Calculated properties

Crystal; System; Theory; Remark; ¹⁷O C_Q [MHz]; Quadrupolar asymmetry
amorphous InGaZnO4; "O atom (bonded to 2 In, 1 Ga and 1 Zn; 3.47 Å from the defect) at interstitial H (charge +1; as a hydroxyl; nearest metals Ga at 2.3 Å, In at 2.7 Å, In at 2.8 Å, Ga at 2.8 Å and In at 3.0 Å)"; r²SCAN; "such values missed their lab check; a learned potential made the glass"; -1.90; 0.37